compound; space group; case; experiment; method; result
rock-salt lead telluride; Fm-3m; Bi_Pb center, 1 in 16; undoped PbTe (Fm-3m): band gap = 0.3 eV (298 K); DFT (PBEsol); "theoretical largest spacing between adjacent energy levels near the Fermi level 0.559 eV; theoretical HOMO-LUMO gap 0.000 eV"
L11 CuNi; R-3m; (11-20) surface, 8.7 Å film; -; DFT (PBE); theoretical energy band gap 0.00 eV